Simulation summary

Formula, Space group, System, Theory, Result
BiScO4, P2/c, -, PBEsol, density ρ 7.00 g cm⁻³; E_compound − E_competing phases 49 meV atom⁻¹
CaBi2Te4, R-3m, -, HSE06, computed Eg (direct) 1.08 eV
Ta2ZrC3, "P-3m1, No. 164", neutral V_C, r²SCAN, ΔM_tot per vacancy 0.00 μB
CeTe2I2, "C2/m, No. 12", -, r²SCAN+rVV10, volume per atom 40.2 A^3/atom
Sn3Pd12Hf, "P4/mmm, No. 123", -, r²SCAN, net spin moment 0.00 μ_B/atom
Cu8As, Cmcm, (150) surface, r²SCAN, surface energy σ 1.15 J m⁻²
TiTa2Fe8Al, R3m, -, r²SCAN, density ρ 9.34 g cm⁻³; E_compound − E_competing phases 20 meV atom⁻¹; cohesive energy (E_coh) 5.28 eV atom⁻¹; DOS(EF) 0.51 per eV per atom
GaNiY2Ge5, "Amm2, No. 38", -, r²SCAN, K0 89 GPa
SnLiBr3, "R3c, No. 161", -, evGW0 from r²SCAN, smallest direct gap from eigenvalue self-consistent GW0 5.05 eV
LiBC, "P63/mmc, No. 194", -, r²SCAN, net spin moment 0.00 μ_B/atom
Y2PbO2, "I4/mmm, No. 139", -, PBEsol, shear modulus 35 GPa; E-modulus 88 GPa
SnCa2O4, "Fd-3m, No. 227", -, HSE06, heat of formation -2.42 eV atom⁻¹
Bi5CoFe4O15, R3c, -, r²SCAN, maximum magnetic moment on an individual atom 3.76 μB; μ0M 0.00 T; energy of the lowest non-ferromagnetic order relative to the ferromagnetic state -220 meV per magnetic atom
CrB-type AlHf(111) surface, -, -, r²SCAN, surface energy σ 1.85 J m⁻²
Ga16Al15BAs32, I-42m, -, r²SCANh, heat of formation -0.53 eV atom⁻¹
Cd2SiS4, "I-4, No. 82", -, r²SCAN+rVV10, net spin moment 0.00 μ_B/atom
Ga2Zn15Y2, "R-3m, No. 166", -, r²SCAN+rVV10, density ρ 7.34 g cm⁻³; E_compound − E_competing phases 9 meV atom⁻¹; cohesive energy (E_coh) 2.39 eV atom⁻¹; DOS(EF) 0.21 per eV per atom
Ba5SrO6, C2/m, -, r²SCAN+rVV10, shear modulus 40 GPa; E-modulus 104 GPa
NbBa2O4, "I4/mmm, No. 139", no spin, r²SCAN, computed band gap 0.00 eV
ScBi7Ag8K8Cl40(10-1) surface, "P-1, No. 2", -, r²SCAN, surface energy σ 0.13 J m⁻²
stannite SnCdCu2Te4, -, -, HSE06, computed Eg (direct) 0.69 eV
Cu3Sr2O5, "Cmmm, No. 65", neutral V_O, r²SCAN, ΔM_tot per vacancy 0.03 μB
MgPt5Si, P4/mmm, (112) surface, r²SCAN, surface energy σ 1.70 J m⁻²
Mo4Nb3Ti2(01-12) surface, "P-3m1, No. 164", -, r²SCAN, surface energy σ 2.69 J m⁻²
InY3O6, "P1, No. 1", -, r²SCAN, heat of formation -3.34 eV atom⁻¹
Sn2MgBa(011) surface, "Pnma, No. 62", -, r²SCAN, surface energy σ 0.55 J m⁻²
Al3Zr5(110) surface, "I4/mcm, No. 140", -, r²SCAN, surface energy σ 1.81 J m⁻²
PdTiGe(210) surface, "Pnma, No. 62", -, r²SCAN, surface energy σ 1.55 J m⁻²
SnZrO4, "Cmmm, No. 65", Te_Sn, "r²SCAN, against HSE06's band edges", position of the defect's donor level below E_CBM 1.32 eV; deepest defect level measured from the nearest band edge 1.32 eV
V2Ti3N3, "I4/mmm, No. 139", -, r²SCAN, density ρ 5.66 g cm⁻³; E_compound − E_competing phases 0 meV atom⁻¹; cohesive energy (E_coh) 6.22 eV atom⁻¹; DOS(EF) 0.49 per eV per atom
BeNa6O4, "P63mc, No. 186", -, r²SCAN+rVV10, shear modulus 44 GPa; E-modulus 109 GPa
Fe3Ir, Fm-3m, "neutral Fe vacancy, Fe-rich", r²SCAN, defect formation enthalpy ΔHf 1.75 eV